{"formula": "free-standing (10-10) film of 4 cation layers cut from hexagonal (P-3m1) La2O3", "case": "Miller indices referred to a 3.9 × 3.9 × 6.1 Å cell, 2×1 surface cell, 5 H2O adsorbed per 48 Å² cell on each surface", "xc": "r2SCAN+rVV10", "remark": "not checked against measurements", "mean cation Bader charge in cation layer 1 (counted from the surface, mean of both faces) [e]": 2.16, "mean cation Bader charge in cation layer 2 (counted from the surface, mean of both faces) [e]": 2.10}
{"formula": "free-standing wurtzite (P6_3mc) ZnO(0001) slab with 6 cation layers", "case": "3 each of Cl⁻ and H⁺ adsorbed on the positive and negative surfaces, respectively, per 2×2 cell of 36 Å²", "xc": "r2SCAN+rVV10", "remark": "not checked against measurements", "mean cation Bader charge in cation layer 1 (counted from the polarization's positive face) [e]": 1.27, "mean cation Bader charge in cation layer 2 (counted from the polarization's positive face) [e]": 1.26, "mean cation Bader charge in cation layer 3 (counted from the polarization's positive face) [e]": 1.26, "mean cation Bader charge in cation layer 4 (counted from the polarization's positive face) [e]": 1.26, "mean cation Bader charge in cation layer 5 (counted from the polarization's positive face) [e]": 1.25, "mean cation Bader charge in cation layer 6 (counted from the polarization's positive face) [e]": 1.24}
{"formula": "substrate-free Hf0.5Zr0.5O2 film 4 cation layers thick, cut parallel to the (110) plane of the non-polar Pbcn crystal", "case": "indexed with a = 5.0 Å, b = 5.7 Å, c = 5.2 Å, alternating Hf/Zr layers, coverage of 2 H2O per 39 Å² surface cell on each side", "xc": "r2SCAN+rVV10", "remark": "not checked against measurements", "mean cation Bader charge in cation layer 1 (counted from the surface, mean of both faces) [e]": 2.68, "mean cation Bader charge in cation layer 2 (counted from the surface, mean of both faces) [e]": 2.68}
{"formula": "a free-standing (110) film of 4 cation layers cut from rutile (P42/mnm) GeO2", "case": "2×1 cell, with 4 HF taken up on each face per 36 Å² cell", "xc": "r2SCAN+rVV10", "remark": "not checked against measurements", "mean cation Bader charge in cation layer 1 (counted from the surface, mean of both faces) [e]": 2.61, "mean cation Bader charge in cation layer 2 (counted from the surface, mean of both faces) [e]": 2.59}